Within DFT-HSE06, an Au-for-Si substitution (Au_Si) in 3C-SiC (3C polytype, charge +1, spin 1, about C1 symmetry, nucleus: C with 3 Si at 1.86 to 1.89 Å and 1 Au at 2.11 Å, 3.46 Å from the atom with the most spin) (remark: the ground state is unsure) is found to have a principal ¹³C hyperfine value (smallest in size) of -1.59 MHz, a principal ¹³C hyperfine value (middle in size) of 2.62 MHz, a principal ¹³C hyperfine value (largest in size) of 46.0 MHz and a core-polarization part of the isotropic ¹³C hyperfine coupling of -19.3 MHz.
An O atom (bonded to 2 In and 2 Zn at 1.99 to 2.19 Å) in amorphous oxide of In and Zn in the atomic ratio 5:1 (defect-free, quenched sample 3) was studied in LAK on r2SCAN geometries (remark: such values missed their lab check; a learned potential made the glass), where its quadrupole coupling C_Q of ¹⁷O equals 1.31 MHz.
Within ωB97X-D3(BJ), the protonolysis of SiF(CH3)2(N(CH3)2) by HF in the gas phase, yielding SiF2(CH3)(N(CH3)2) and CH4 is found to have an activation entropy at 298 K and 1 bar (from separated reactants, singlet path) of -151.8 J/(mol K) and a zero-point contribution to the activation enthalpy (from separated reactants, singlet path) of 1.6 kJ/mol.
Within r2SCAN on r2SCAN+rVV10 geometries, the reaction Se-Se + HCl → Se-Cl + H-Se of one molecule with one Se-Se bond in glassy GeSe2 (at one 2.4 Å bond picked for a low transition state, with the attacked Se bonded to 1 Ge and 1 Se, and the leaving Se to 1 Ge and 1 Se at an angle of 94° to the bond) (remark: not checked against measurements; a learned potential made the glass) is found to have an energy of the molecule beside the bond before it reacts (relative to the free gas and the empty glass) of 0.41 eV.
the reaction Zr(cyclo[CCHCHCHCH])(Cp)* → Zr(Cp)* + cyclo[CCHCHCHCH]* on Al-terminated D023-ZrAl3(110) was studied in r2SCAN+rVV10//rev-vdW-DF2 (remark: this method puts whole depositions too far uphill; an adsorbate's ring lies on the surface, and has nearly left its metal), where its reaction energy (each species adsorbed separately) equals 0.25 eV.
Within LAK on r2SCAN geometries, an O atom (bonded to 1 Ga and 3 Zn; 3.36 Å from the defect) at an O vacancy (charge 0; the missing O was bonded to 1 In, 1 Ga and 1 Zn; nearest metals Ga at 1.6 Å, In at 1.6 Å, Zn at 2.0 Å, In at 3.3 Å and Zn at 3.4 Å) in amorphous mixed oxide of indium, gallium and zinc in the atomic proportions 2:1:2 (remark: such values missed their lab check; a learned potential made the glass) is found to have a quadrupole coupling C_Q of ¹⁷O of 2.96 MHz.
Within r2SCAN+rVV10, the perovskite phase of KNbO3 ((110) film at +2% biaxial strain, space group Cm) (remark: not checked against measurements; functionals give different space groups; one mode may be slightly unstable) is found to have an effective coordination number of Nb of 5, a largest displacement of Nb from its ideal site of 0.22 Å and a largest displacement of O from its ideal site of 0.03 Å.
An O atom (neighbours Ga at 1.88 Å (which has 4 O), Zn at 1.97 Å (4 O), Zn at 2.08 Å (4 O), In at 2.18 Å (6 O)) in amorphous mixed oxide of indium, gallium and zinc in the atomic proportions 4:2:3 (defect-free, quenched sample 5, 1 eV broadening, energy scale calibrated to ZnO's measured peak) was studied in r2SCAN with half a core hole (remark: not checked against measurements; a learned potential made the glass), where its peak cross-section of the O K-edge absorption (1st of 3 peaks) equals 1.01 Mb, its peak cross-section of the O K-edge absorption (2nd of 3 peaks) equals 1.20 Mb and its peak cross-section of the O K-edge absorption (3rd of 3 peaks) equals 0.59 Mb.
As_C at a C dangling-bond site backed by three Si atoms near the SiO2/4H-SiC{0001} interface (1.0 Å into the 4H-SiC from interface 2, the C face, (000-1), of 4H-SiC against SiO2) was studied in DFT-HSE06 (remark: one site in one model), where its net spin moment (charge state +1) equals 1 μB, its length of the As atom's shortest bond, to Si (charge state +1) equals 2.284 Å, its intrinsic atomic orbital (IAO) charge of the As atom (charge state +1) equals -0.12 e and its largest Hirshfeld spin of one atom, on As (charge state +1) equals 0.19 μB.
Within HSE06 on r2SCAN geometries, a Ga atom (neighbours O at 1.87, 1.89 and 1.90 Å; nearest metal Zn at 2.77 Å; 1.71 Å from the defect) with the most spin in its sphere at an O vacancy holding one H (charge 0; as H on metal; the missing O was bonded to 2 Ga and 1 Zn; nearest metals Ga at 1.7 Å, Ga at 2.0 Å, Zn at 2.1 Å, Zn at 2.5 Å and Zn at 3.4 Å) in amorphous oxide of Ga and Zn in the atomic ratio 1:2 (remark: a learned potential made the glass; this form is never the stable one in HSE06) is found to have a net s spin on the atom (in its PAW sphere) of 0.115 electrons, a net p spin on the atom (in its PAW sphere) of 0.103 electrons and a net d spin on the atom (in its PAW sphere) of 0.008 electrons.
a bilayer of GaSe-type GaInTe2 (Te-Ga-In-Te from the bottom) in AbbA BaaB stacking (sites lettered from the bottom, anions in capitals) was studied in DFT (LDA) (remark: not checked against measurements), where its valence band maximum relative to the vacuum above equals -5.221 eV and its conduction band minimum relative to the vacuum above equals -4.488 eV.
an N dangling bond (two Si back-bonds) near the interface of nitrided SiO2 on Si0.75Ge0.25(110) under strain to the Si lattice (0.3 Å into the amorphous SiO2 from interface 2, total charge 0, reaction: N-H → bare N + H on a nearby anion) was studied in HISS + transition-state theory with a kT/h prefactor (remark: one path at one site in one model; not checked against measurements), where its log10 of the zero-point-corrected forward rate per second (at 125 °C) equals -17.5 and its log10 of the zero-point-corrected forward rate per second (at 400 °C) equals -4.8.
Within DFT-r2SCAN, wurtzite-type Al0.75Sc0.25N containing Si at 6.25% of cation sites and charge-balancing cation vacancies at 2.08% of cation sites ((0001) film at +2% biaxial strain, one quasi-random Al32Sc12Si3N48 cell, uniform polarization reversal through the layered hexagonal structure) (remark: not checked against measurements) is found to have a switching barrier of 181.3 meV per formula unit, an energy of the reversed state relative to the start, with the dopants left in place of 0.6 meV per formula unit and a spontaneous polarization (half the charge switched along c) of 105.7 μC/cm².
Within DFT-PBEsol, 1/2⟨111⟩ edge dislocation with an Cl interstitial in W (Im-3m, no. 229) (Burgers vector 1/2⟨111⟩, line along ⟨112⟩, glide plane (110), one defect per 7.7 Å of line) is found to have a distance of its best site from the core's centre of 1.5 Å.
a V_O–N pair near the Al2O3/Al0.25Ga0.75N(0001) heterointerface (0.8 Å into the amorphous Al2O3 from interface 1, the Ga face, (0001), of Al0.25Ga0.75N against Al2O3) was studied in DFT-r2SCAN (remark: one site in one model; the same calculation in HSE06 missed its lab check), where its transition level above valence band of Al0.25Ga0.75N (0/-1) equals 1.90 eV.
Within DFT-HSE06, the Si_2O≡Si• dangling bond with added OH, near the Al2O3/Si(001) interface (0.6 Å into the Si from interface 1, the upper (001) face of Si against Al2O3) (remark: one site in one model; the site was built around H, so may be tight; a lower structure may be missing; not checked against measurements) is found to have a passivation reaction energy (negative if exothermic) exchanging atoms with O2 molecules and H2 molecules (Fermi level at mid-gap of Si) of -4.51 eV and a passivation reaction energy (negative if exothermic) from H2O, releasing 1/2 H2 (Fermi level at mid-gap of Si) of -1.90 eV.
Ca,Nb-codoped polar orthorhombic HfO2 (Pca2₁) with 6.25% Ca and 12.5% Nb on the cation sites (stress-free, one quasi-random Hf26Nb4Ca2O64 cell, single domain, axis 1 the long one and 3 along the polarization as counted from fluorite) was studied in DFT-HSE06 (remark: not checked against measurements; linear only in small strains), where its elastic constant C11 equals 308 GPa, its elastic constant C22 equals 394 GPa, its elastic constant C33 equals 394 GPa, its elastic constant C23 equals 127 GPa, its elastic constant C13 equals 90 GPa and its elastic constant C12 equals 116 GPa.
A free-standing wire, 0.57 nm across and running along [010], of Ni2Si (Pnma, no. 62) (9 atoms per repeat, as Ni6Si3, 300 K, current along the wire) was studied in RPBE on rescaled r2SCAN geometries (remark: not checked against measurements; functionals differ widely on its moments), where its share of the ballistic conductance in the majority spin channel equals 33 %.
Within PBEsol ΔSCF on r2SCAN+rVV10 geometries, an O atom (bonded to H and C; donating an H bond to Cl) of intact adsorbed HCOOH on monoclinic HfO2(-111) chlorinated to 2.3 terminal and 6.9 bridging Cl per nm² (coverage 0.76 per nm²) (remark: not checked against measurements) is found to have a core-level O 1s binding-energy shift (relative to O bonded to H and C in gaseous HCOOH) of -0.73 eV.
A defect pair of a Ca-for-Al substitution and a Zn-for-Al substitution (Ca_Al–Zn_Al) in wurtzite AlN (charge -1, spin 1/2, about Cs symmetry, nucleus: N with 2 Al at 1.85 to 1.86 Å, 1 Zn at 2.03 Å and 1 Ca at 2.19 Å, with the most spin) was studied in PBEsol on HSE06 geometries, where its isotropic ¹⁴N hyperfine coupling a equals 16.4 MHz, its axial ¹⁴N hyperfine coupling b (A∥ = a + 2b) equals 25.7 MHz, its quadrupole coupling eQVzz/h of ¹⁴N equals 3.55 MHz and its net spin on the atom (in its Voronoi cell) equals 0.547 electrons.
Within binary-encounter-Bethe (BEB) theory on G0W0 levels//ωB97X-D3(BJ), gaseous ZnCl(OMe) (name: chloro(methoxo)zinc) (remark: not checked against measurements) is found to have an electron-impact ionization rate coefficient (Maxwellian electrons, kT = 2 eV) of 1.9e-16 m³/s, an electron-impact ionization rate coefficient (Maxwellian electrons, kT = 3 eV) of 1.8e-15 m³/s, an electron-impact ionization rate coefficient (Maxwellian electrons, kT = 5 eV) of 1.3e-14 m³/s and an electron-impact ionization rate coefficient (Maxwellian electrons, kT = 10 eV) of 7e-14 m³/s.
Within optB88-vdW on rev-vdW-DF2 geometries, an ordered monolayer of the alcohol C4H10O (R-OH → RO* + H*, R = butyl, H* on a surface anion) on clean rutile SnO2 (110) surface (4.66 molecules per nm², 2 per cell) (remark: this kind of calculation missed its lab check; sensitive to the slab's thickness; such changes were mostly too negative; protons moved, so the layer isn't quite the equation's product) is found to have a change in work function on coating (the step in the vacuum level, with no band bending) of -2.19 eV.
gaseous SiMeBr2 (name: dibromo(methyl)silicon) was studied in G0W0@ωB97X-D3(BJ)//ωB97X-D3(BJ) (remark: not checked against measurements), where its binding energy of occupied level 7 (counted from the highest, with levels of like energy grouped) equals 12.8 eV, its binding energy of occupied level 8 (counted from the highest, with levels of like energy grouped) equals 13.0 eV, its binding energy of occupied level 9 (counted from the highest, with levels of like energy grouped) equals 15.1 eV, its binding energy of occupied level 10 (counted from the highest, with levels of like energy grouped) equals 16.2 eV, its binding energy of occupied level 11 (counted from the highest, with levels of like energy grouped) equals 16.8 eV and its binding energy of occupied level 12 (counted from the highest, with levels of like energy grouped) equals 23.2 eV.
Within LAK on r2SCAN geometries, an O atom (bonded to 3 In; 2.81 Å from the defect) at an O vacancy holding one H (charge -1; as H on metal; the missing O was bonded to 3 In; nearest metals In at 1.8 Å, In at 2.2 Å, In at 2.2 Å, In at 2.9 Å and In at 3.6 Å) in amorphous mixed oxide of indium, gallium and zinc in the atomic proportions 10:1:1 (remark: such values missed their lab check; a learned potential made the glass; it may ionize in a larger cell; metals trap two of the electrons, and in HSE06 such forms are almost never as stable as charge +1) is found to have a quadrupole coupling C_Q of ¹⁷O of 5.55 MHz.